Within r2SCAN ΔSCF, a silver–vacancy defect pair (Ag_Zn–Vac_S) in zincblende zinc(II) sulfide (charge -1, atom: Ag with 3 Zn at 2.66 Å and 3 S at 2.75 Å, part of the defect) (remark: such values missed their lab check, which had only other elements) is found to have a core-level Ag 3d binding-energy shift (relative to Ag on Zn's site at charge -1) of 1.29 eV, an initial-state part of the Ag 3d shift (relative to Ag on Zn's site at charge -1) of 1.58 eV and a final-state (screening) part of the Ag 3d shift (relative to Ag on Zn's site at charge -1) of -0.29 eV.